Calculated properties

compound, symmetry, case, theory, result
W2Mo2Co(010) surface, No. 8, 7.8 Å film, PBEsol, DOS within ~0.2 eV of E_F 1.057 states/eV per atom; spin polarisation near the Fermi level -6.77 %; maximum local spin moment 1.244 μ_B
YScO4, No. 8, -, HSE06+BSE, exciton binding energy (lowest direct state) 1.315 eV; lowest dipole-allowed exciton energy 4.080 eV; reflectivity at 589 nm 12.73 %; refractive index at a wavelength of 589 nm 2.110